Simulation summary

When hexagonal HfMoSeTe3 [P-6m2] is calculated with LAK, the D(E) averaged from about 0.4 eV below to about 0.4 eV above EF is 0.317 states/eV per atom.

When V4WC4P [R-3m] is calculated with DFT-PBEsol (remark: without LO-TO splitting), the top zone-centre optical mode is 707 cm⁻¹.

We ran DFT (r2SCAN) on VMo3B4 [Cmc21] (Cmc21 order with 40% unlike pairs) and found that its formation energy from the elements is -0.60 eV atom⁻¹.

We ran hybrid DFT (HSE06) on monoclinic Na2AsGeH [P2_1/m] and found that its calculated band gap Eg is 1.04 eV.

When orthorhombic CdCoF5 [Immm] (spins alternating (110) planes) is calculated with DFT (r2SCAN), the maximum atom-resolved spin moment is 3.205 μ_B and the ΔE vs. the FM-initialized calculation is -99.63 meV per Co atom.

When CuS [C2/m] is calculated with rSCAN (remark: doubtful: it includes the strain energy of another functional's geometry), the formation energy from the elements is -0.20 eV atom⁻¹. As measured, CuS (hexagonal, P63/mmc) has a formation enthalpy of -53 kJ/mol.

When monoclinic Mo4SSe3Te4 [Cm] (+3.6% shear strain between [010] and [100]) is calculated with revTPSS, the me* is 0.63 mₑ.

When tetragonal Rb2NiCl5 [I4mm] is calculated with PBEsol+DMFT, the largest screened d-shell local moment in the paramagnetic phase is 1.030 μ_B and the maximum instantaneous local moment of a d shell is 1.388 μ_B.

We ran r²SCAN0 on orthorhombic Sn2BiSbSe5 [Cmc2_1] and found that its calculated direct band gap is 1.326 eV.

When orthorhombic MnFe3PtNi [Pmm2] (at 7.5 GPa) is calculated with hybrid DFT (HSE06), the calculated band gap Eg is 0.00 eV.

We ran DFT (r2SCAN) on Cs4Pd2Te3Se [C2/m] (Cm order with 0% unlike pairs) and found that its calculated band gap Eg is 1.25 eV.

When monoclinic BaCaTi2O6 [Cm] is calculated with DFT (r2SCAN), the volume is 12.2 Å³ per atom.

When trigonal W2Ir3Ru3 [P-3m1] is calculated with vdW-DF-C09, the calculated band gap Eg is 0.00 eV.

We ran DFT-PBEsol on tetragonal Co2NiGa [P4/mmm] (remark: without LO-TO splitting) and found that its top zone-centre optical mode is 287 cm⁻¹.

When hexagonal BaAu2 [P6/mmm] is calculated with DFT-PBEsol, the C33 is 49.61 GPa, the C44 is 21.81 GPa, the ν (Hill average) is 0.345, the vL (polycrystal) is 2.678 km s⁻¹, the polycrystalline transverse sound velocity is 1.303 km s⁻¹ and the elastic Debye temperature θD is 145.1 K.

When tetragonal MgSn2Zn3O6 [P4mm] is calculated with rev-vdW-DF2, the median optical transition energy is 5.006 eV and the directional harmonic mean hole mass ⟨1/mh*⟩⁻¹ is 0.829 mₑ.

When half-Heusler YNiBi [F-43m] is calculated with WC (remark: without LO-TO splitting), the top zone-centre optical mode is 186 cm⁻¹.

When trigonal Sr3Ta2ZrO9 [P-3m1] is calculated with DFT (r2SCAN), the volume is 13.5 Å³ per atom.

We ran AM05 on Na2ScH5 [P4/mmm] and found that its formation energy from the elements is -0.07 eV atom⁻¹.

We ran DFT-PBEsol on orthorhombic Ga4PAsSb2 [Amm2] (at 1 GPa) and found that its volume is 24.4 Å³ per atom.

When orthorhombic Cr3GeP [Cmcm] is calculated with SevenNet-0 (machine-learned potential), the formation energy from the elements is -0.28 eV atom⁻¹.

We ran SevenNet-0+D3(BJ) (machine-learned potential) on orthorhombic CO2 [Pnma] and found that its formation energy from the elements is -1.36 eV atom⁻¹.

When trigonal In4NPAs2 [P3m1] is calculated with DFT-PBEsol, the volume is 24.0 Å³ per atom.

When monoclinic V2AlO6 [C2/m] is calculated with SevenNet-l3i5 (machine-learned potential) (remark: doubtful: it relaxed to a cell whose proportions differ from the given one's by over 8%; without LO-TO splitting), the top zone-centre optical mode is 934 cm⁻¹.